| crystal | space group | system | theory | remark | result |
|---|---|---|---|---|---|
| Zr2Na5F13 | No. 12 | electron carriers | HSE06 with spin–orbit coupling | The electrons are so heavy that they may hop rather than move in bands, which the calculation assumes | Seebeck coefficient α for a doping density of 1e+18/cm³ at 600 K -773 μV K⁻¹; Seebeck coefficient α for a doping density of 1e+19/cm³ at 600 K -574 μV K⁻¹; Seebeck coefficient α for a doping density of 1e+20/cm³ at 600 K -376 μV K⁻¹; Seebeck coefficient α for a doping density of 1e+21/cm³ at 600 K -177 μV K⁻¹ |
| marcasite-type RuAs2 | Pnnm | electrons | r²SCAN with spin–orbit coupling | The undoped crystal's own electrons and holes change the coefficient by 10 μV/K or more up to 10¹⁸ per cm³ at 600 K and up to 10¹⁹ at 900 K, and the second set's often at heavier doping and lower temperature too. Those values hang on the gap, and on giving electrons and holes the same relaxation time. r2SCAN usually makes a gap too narrow. HSE06 gives these bands a gap of 0.97 eV | Seebeck coefficient α for a doping density of 1e+18/cm³ at 600 K -321 μV K⁻¹; Seebeck coefficient α for a doping density of 1e+19/cm³ at 600 K -433 μV K⁻¹; Seebeck coefficient α for a doping density of 1e+20/cm³ at 600 K -247 μV K⁻¹; Seebeck coefficient α for a doping density of 1e+21/cm³ at 600 K -102 μV K⁻¹ |
| MoV2O8 | No. 35 | electron carriers | r²SCAN with spin–orbit coupling | The undoped crystal's own electrons and holes change the coefficient by 10 μV/K or more up to 10¹⁸ per cm³ at 900 K, and the second set's often at heavier doping and lower temperature too. Those values hang on the gap, and on giving electrons and holes the same relaxation time. r2SCAN usually makes a gap too narrow. HSE06 gives these bands a gap of 2.12 eV | Seebeck coefficient α for a doping density of 1e+18/cm³ at 600 K -677 μV K⁻¹; Seebeck coefficient α for a doping density of 1e+19/cm³ at 600 K -479 μV K⁻¹; Seebeck coefficient α for a doping density of 1e+20/cm³ at 600 K -286 μV K⁻¹; Seebeck coefficient α for a doping density of 1e+21/cm³ at 600 K -119 μV K⁻¹ |
| CaAl2Si2-type BaCd2As2 | P-3m1 | electrons | r²SCAN with spin–orbit coupling | The undoped crystal's own electrons and holes change the coefficient by 10 μV/K or more up to 10¹⁸ per cm³ at 900 K, and the second set's often at heavier doping and lower temperature too. Those values hang on the gap, and on giving electrons and holes the same relaxation time. r2SCAN usually makes a gap too narrow. HSE06 gives these bands a gap of 0.88 eV | Seebeck coefficient α for a doping density of 1e+18/cm³ at 600 K -454 μV K⁻¹; Seebeck coefficient α for a doping density of 1e+19/cm³ at 600 K -259 μV K⁻¹; Seebeck coefficient α for a doping density of 1e+20/cm³ at 600 K -90 μV K⁻¹ |
| In2Cu2Te3S | No. 5 | hole transport | HSE06 with spin–orbit coupling | - | Seebeck coefficient α for a doping density of 1e+18/cm³ at 600 K 544 μV K⁻¹; Seebeck coefficient α for a doping density of 1e+19/cm³ at 600 K 351 μV K⁻¹; Seebeck coefficient α for a doping density of 1e+20/cm³ at 600 K 184 μV K⁻¹; Seebeck coefficient α for a doping density of 1e+21/cm³ at 600 K 74 μV K⁻¹ |
| A-lanthanum oxide | - | electron carriers | r²SCAN with spin–orbit coupling | - | Seebeck coefficient α for a doping density of 1e+18/cm³ at 600 K -769 μV K⁻¹; Seebeck coefficient α for a doping density of 1e+19/cm³ at 600 K -570 μV K⁻¹; Seebeck coefficient α for a doping density of 1e+20/cm³ at 600 K -374 μV K⁻¹; Seebeck coefficient α for a doping density of 1e+21/cm³ at 600 K -185 μV K⁻¹ |
| perovskite strontium hafnium sulfide | - | electron carriers | HSE06 with spin–orbit coupling | - | Seebeck coefficient α for a doping density of 1e+18/cm³ at 600 K -633 μV K⁻¹; Seebeck coefficient α for a doping density of 1e+19/cm³ at 600 K -436 μV K⁻¹; Seebeck coefficient α for a doping density of 1e+20/cm³ at 600 K -249 μV K⁻¹; Seebeck coefficient α for a doping density of 1e+21/cm³ at 600 K -84 μV K⁻¹ |
| Hg2GeSiP4 | No. 82 | hole transport | r²SCAN with spin–orbit coupling | The undoped crystal's own electrons and holes change the coefficient by 10 μV/K or more up to 10¹⁸ per cm³ at 900 K, and the second set's often at heavier doping and lower temperature too. Those values hang on the gap, and on giving electrons and holes the same relaxation time. r2SCAN usually makes a gap too narrow. HSE06 gives these bands a gap of 1.43 eV | Seebeck coefficient α for a doping density of 1e+18/cm³ at 600 K 578 μV K⁻¹; Seebeck coefficient α for a doping density of 1e+19/cm³ at 600 K 386 μV K⁻¹; Seebeck coefficient α for a doping density of 1e+20/cm³ at 600 K 221 μV K⁻¹; Seebeck coefficient α for a doping density of 1e+21/cm³ at 600 K 101 μV K⁻¹ |
| Sr5Sb3F | I4/mcm | holes | HSE06 with spin–orbit coupling | - | Seebeck coefficient α for a doping density of 1e+18/cm³ at 600 K 471 μV K⁻¹; Seebeck coefficient α for a doping density of 1e+19/cm³ at 600 K 279 μV K⁻¹; Seebeck coefficient α for a doping density of 1e+20/cm³ at 600 K 126 μV K⁻¹; Seebeck coefficient α for a doping density of 1e+21/cm³ at 600 K 47 μV K⁻¹ |
| MgAl2GeN4 | I-42m | holes | r²SCAN with spin–orbit coupling | - | Seebeck coefficient α for a doping density of 1e+18/cm³ at 600 K 856 μV K⁻¹; Seebeck coefficient α for a doping density of 1e+19/cm³ at 600 K 658 μV K⁻¹; Seebeck coefficient α for a doping density of 1e+20/cm³ at 600 K 460 μV K⁻¹; Seebeck coefficient α for a doping density of 1e+21/cm³ at 600 K 266 μV K⁻¹ |
| GaZn3AgS5 | No. 1 | hole transport | r²SCAN with spin–orbit coupling | - | Seebeck coefficient α for a doping density of 1e+18/cm³ at 600 K 690 μV K⁻¹; Seebeck coefficient α for a doping density of 1e+19/cm³ at 600 K 492 μV K⁻¹; Seebeck coefficient α for a doping density of 1e+20/cm³ at 600 K 297 μV K⁻¹; Seebeck coefficient α for a doping density of 1e+21/cm³ at 600 K 122 μV K⁻¹ |
| LaAs2P3 | P21/m | electrons | r²SCAN with spin–orbit coupling | The undoped crystal's own electrons and holes change the coefficient by 10 μV/K or more up to 10²⁰ per cm³ at 300 K, up to 10²⁰ at 600 K and up to 10²⁰ at 900 K, and the second set's often at heavier doping and lower temperature too. Those values, of which some even have their sign reversed, hang on the overlap, and on giving electrons and holes the same relaxation time. r2SCAN can close a real gap. HSE06 gives these bands a gap of 0.09 eV | Seebeck coefficient α for a doping density of 1e+18/cm³ at 600 K -2 μV K⁻¹; Seebeck coefficient α for a doping density of 1e+19/cm³ at 600 K -8 μV K⁻¹; Seebeck coefficient α for a doping density of 1e+20/cm³ at 600 K -61 μV K⁻¹; Seebeck coefficient α for a doping density of 1e+21/cm³ at 600 K -60 μV K⁻¹ |
| PtP2O6F2 | No. 147 | hole transport | HSE06 with spin–orbit coupling | The holes are so heavy that they may hop rather than move in bands, which the calculation assumes | Seebeck coefficient α for a doping density of 1e+18/cm³ at 600 K 875 μV K⁻¹; Seebeck coefficient α for a doping density of 1e+19/cm³ at 600 K 677 μV K⁻¹; Seebeck coefficient α for a doping density of 1e+20/cm³ at 600 K 478 μV K⁻¹; Seebeck coefficient α for a doping density of 1e+21/cm³ at 600 K 278 μV K⁻¹ |
| BiSbO3 | No. 58 | electron carriers | HSE06 with spin–orbit coupling | - | Seebeck coefficient α for a doping density of 1e+18/cm³ at 600 K -620 μV K⁻¹; Seebeck coefficient α for a doping density of 1e+19/cm³ at 600 K -422 μV K⁻¹; Seebeck coefficient α for a doping density of 1e+20/cm³ at 600 K -229 μV K⁻¹; Seebeck coefficient α for a doping density of 1e+21/cm³ at 600 K -73 μV K⁻¹ |
| Rh3HoC | No. 221 | electron carriers | HSE06 | - | Seebeck coefficient α for a doping density of 1e+18/cm³ at 600 K 4 μV K⁻¹; Seebeck coefficient α for a doping density of 1e+19/cm³ at 600 K 4 μV K⁻¹; Seebeck coefficient α for a doping density of 1e+20/cm³ at 600 K -1 μV K⁻¹; Seebeck coefficient α for a doping density of 1e+21/cm³ at 600 K -20 μV K⁻¹ |
| ZrSrGe2O7 | No. 5 | electron carriers | r²SCAN with spin–orbit coupling | - | Seebeck coefficient α for a doping density of 1e+18/cm³ at 600 K -494 μV K⁻¹; Seebeck coefficient α for a doping density of 1e+19/cm³ at 600 K -299 μV K⁻¹; Seebeck coefficient α for a doping density of 1e+20/cm³ at 600 K -126 μV K⁻¹; Seebeck coefficient α for a doping density of 1e+21/cm³ at 600 K -42 μV K⁻¹ |
| ScCuAs2O7 | No. 5 | hole transport | HSE06 with spin–orbit coupling | - | Seebeck coefficient α for a doping density of 1e+18/cm³ at 600 K 795 μV K⁻¹; Seebeck coefficient α for a doping density of 1e+19/cm³ at 600 K 596 μV K⁻¹; Seebeck coefficient α for a doping density of 1e+20/cm³ at 600 K 398 μV K⁻¹; Seebeck coefficient α for a doping density of 1e+21/cm³ at 600 K 197 μV K⁻¹ |
| Mg2InTaO6 | R3 | electrons | r²SCAN with spin–orbit coupling | - | Seebeck coefficient α for a doping density of 1e+18/cm³ at 600 K -707 μV K⁻¹; Seebeck coefficient α for a doping density of 1e+19/cm³ at 600 K -508 μV K⁻¹; Seebeck coefficient α for a doping density of 1e+20/cm³ at 600 K -312 μV K⁻¹; Seebeck coefficient α for a doping density of 1e+21/cm³ at 600 K -134 μV K⁻¹ |
| WMg3O6 | No. 14 | electron carriers | r²SCAN with spin–orbit coupling | - | Seebeck coefficient α for a doping density of 1e+18/cm³ at 600 K -740 μV K⁻¹; Seebeck coefficient α for a doping density of 1e+19/cm³ at 600 K -541 μV K⁻¹; Seebeck coefficient α for a doping density of 1e+20/cm³ at 600 K -345 μV K⁻¹; Seebeck coefficient α for a doping density of 1e+21/cm³ at 600 K -159 μV K⁻¹ |
| ZnNi(CN)4 (zinc tetracyanonickelate) | No. 132 | electron carriers | HSE06 with spin–orbit coupling | - | Seebeck coefficient α for a doping density of 1e+18/cm³ at 600 K -750 μV K⁻¹; Seebeck coefficient α for a doping density of 1e+19/cm³ at 600 K -552 μV K⁻¹; Seebeck coefficient α for a doping density of 1e+20/cm³ at 600 K -354 μV K⁻¹; Seebeck coefficient α for a doping density of 1e+21/cm³ at 600 K -160 μV K⁻¹ |
| LaCaSrSbO6 | No. 7 | hole transport | r²SCAN with spin–orbit coupling | The holes are so heavy that they may hop rather than move in bands, which the calculation assumes | Seebeck coefficient α for a doping density of 1e+18/cm³ at 600 K 819 μV K⁻¹; Seebeck coefficient α for a doping density of 1e+19/cm³ at 600 K 621 μV K⁻¹; Seebeck coefficient α for a doping density of 1e+20/cm³ at 600 K 423 μV K⁻¹; Seebeck coefficient α for a doping density of 1e+21/cm³ at 600 K 226 μV K⁻¹ |
| MoSb2O6 | No. 2 | electron carriers | r²SCAN with spin–orbit coupling | - | Seebeck coefficient α for a doping density of 1e+18/cm³ at 600 K -635 μV K⁻¹; Seebeck coefficient α for a doping density of 1e+19/cm³ at 600 K -436 μV K⁻¹; Seebeck coefficient α for a doping density of 1e+20/cm³ at 600 K -238 μV K⁻¹; Seebeck coefficient α for a doping density of 1e+21/cm³ at 600 K -53 μV K⁻¹ |
| Ga4HgAs4S | No. 160 | hole transport | r²SCAN with spin–orbit coupling | The undoped crystal's own electrons and holes change the coefficient by 10 μV/K or more up to 10¹⁸ per cm³ at 900 K, and the second set's often at heavier doping and lower temperature too. Those values hang on the gap, and on giving electrons and holes the same relaxation time. r2SCAN usually makes a gap too narrow. HSE06 gives these bands a gap of 1.01 eV | Seebeck coefficient α for a doping density of 1e+18/cm³ at 600 K 500 μV K⁻¹; Seebeck coefficient α for a doping density of 1e+19/cm³ at 600 K 313 μV K⁻¹; Seebeck coefficient α for a doping density of 1e+20/cm³ at 600 K 159 μV K⁻¹; Seebeck coefficient α for a doping density of 1e+21/cm³ at 600 K 71 μV K⁻¹ |
| Al10MgO16 | No. 160 | hole transport | HSE06 with spin–orbit coupling | - | Seebeck coefficient α for a doping density of 1e+18/cm³ at 600 K 782 μV K⁻¹; Seebeck coefficient α for a doping density of 1e+19/cm³ at 600 K 583 μV K⁻¹; Seebeck coefficient α for a doping density of 1e+20/cm³ at 600 K 384 μV K⁻¹; Seebeck coefficient α for a doping density of 1e+21/cm³ at 600 K 183 μV K⁻¹ |